r2SCAN+rVV10 gives the (0001) surface of Ta2O3(SeO4)2 (space group R-3m) (ending in O over Se, from the bulk band edges) an ionisation energy of 9.55 eV. HSE06 predicts that a (0001) slab of rhombohedral Sc4Ba3O9 (space group #148) (top layer Sc, then 3 O, from the bulk band edges) has an ionisation energy of 2.88 eV. HSE06 gives a (110) slab of monoclinic GaCuTeSe (space group #9) (top layer Se, then Ga, Se and Ga, from the bulk band edges) an ionisation energy of 5.55 eV. r2SCAN+rVV10 with HSE06 band edges predicts that the point defect Se_Cd in orthorhombic ordered CdTe0.25Se0.75 (space group #25) (Wyckoff position 1a (0, 0, 0)) has a number of singly occupied orbitals in the +2 charge state of 0.00, a number of singly occupied orbitals in the +1 charge state of 1 and a number of singly occupied orbitals in the 0 charge state of 0.00. r2SCAN with HSE06 band edges predicts that the point defect Cl_S in orthorhombic Ag3PS4 (space group #31) (site multiplicity 4, Wyckoff letter b, coordinates 0.22, 0.66, 0.57) (remark: further charges may be stable) has an emission bandwidth at room temperature for hole capture by a center of charge -1 of 0.38 eV. r2SCAN with HSE06 band edges gives the point defect Sc_Mg in rock-salt MgSe (under the most favorable growth conditions for the defect) (remark: further charges may be stable) a defect formation energy of the +1 charge state for E_F at the valence band edge of -2.08 eV and a defect formation energy of the 0 charge state for E_F at the valence band edge of 0.07 eV. r2SCAN+rVV10 with HSE06 band edges gives Te on Si's site in Al2SiTe (space group I-42d) (in the growth that favours it most) (remark: further charges may be stable) a defect formation energy at mid-gap of 0.61 eV. r2SCAN+rVV10 with HSE06 band edges gives Mg on Cu's site in Cu2Al2Te3Se (space group C2) a charge-state transition level (-1/+1) referenced to the VBM of 1.90 eV and a charge-state transition level (-1/+1) under the CBM of 0.14 eV. r2SCAN gives a (0001) slab of hexagonal SnInZr6 (space group #187) (top layer Zr3In, then Zr3Sn and, on the other side, top layer Zr3Sn, then Zr3In) a mean E_surf of 1.59 J/m2 and an average isotropic surface stress (positive = tensile) of 1.5 N/m. r2SCAN+U predicts that a (110) slab of cubic TaCoSr2O6 (space group #225) (top layer a half layer of O, then Sr2CoTaO2) has an offset of occupied surface levels above the VB edge of 0.99 eV, a lowest empty surface level below the bottom of the conduction band of 0.17 eV and a mean of the two principal surface stresses (tension positive) of 0.5 N/m. r2SCAN+U gives a (100) slab of orthorhombic CoY2BaO5 (space group #62) (top layer 2 O, then Y) a local magnetic moment of the topmost Co atoms of 2.47 μB. r2SCAN+rVV10 with HSE06 band edges predicts that the point defect F_S in cubic ordered Hg0.25Cd0.75S (space group #215) (under the most favorable growth conditions for the defect) (remark: further charges may be stable) has a defect formation energy at mid-gap of 0.66 eV.